Nb2BGe (P63/mmc), neutral Ge-on-B antisite, 32-atom cell, from the pure elements
functional: PET-OMAD-S (machine-learned potential)
energy of formation: 2.32 eV

VIrGa (P-62m)
functional: r2SCAN+rVV10
electronic density of states near the Fermi level (within about 0.2 eV): 0.474 states/eV per atom